{"formula": "wurtzite gallium nitride", "case": "calcium–manganese defect pair (CaGa–MnGa), charge +1, spin 1, about Cs symmetry, nucleus: Ga with 4 N at 1.93 to 2.07 Å, 3.17 Å from the atom with the most spin", "xc": "hybrid DFT (HSE06)", "remark": "the isotropic part lacks core polarization", "⁶⁹Ga isotropic hyperfine coupling [MHz]": 23.8, "⁶⁹Ga anisotropic hyperfine parameter b (A∥ = a + 2b) [MHz]": 1.52}